Calculated properties

PET-OMat-S (machine-learned potential) predicts that the (100) tetragonal ZrTiCoSi$_{2}$ surface (I$\bar{4}$m2) (7.6 Å thin film) has a surface energy γ of 1.9 J/m^2. PBE+D3 gives the neutral carbon interstitial in cubic In$_{3}$Te$_{4}$ (Fd$\bar{3}$m) (28-atom simulation cell, In-rich chemical potentials) (remark: doubtful: it includes the strain energy of another functional's geometry) a defect formation energy of 3.1 eV. rev-vdW-DF2 gives the (100) orthorhombic ordered PtGe$_{0.5}$Si$_{0.5}$ surface (Pmma) (9.8 Å thin film) (remark: doubtful: it includes the strain energy of another functional's geometry) a surface energy γ of 0.8 J/m^2. RPBE predicts that the (001) rocksalt titanium nitride surface (Fm$\bar{3}$m) (8.5 Å thin film) has an electronic DOS in a window of about ±0.2 eV centered on the Fermi energy of 0.571 states/eV per atom.